Calculated properties

Within r2SCAN meta-GGA, CaInAlS4 (space group Cmcm) is found to have a shear modulus μ of 18.7 GPa, a modulus of elasticity of 50.6 GPa, a Poisson ratio (ν) of 0.35, a D_calc of 3.04 g/cm³, a bulk modulus −V(∂P/∂V) of 55.7 GPa and an AU of 2.8.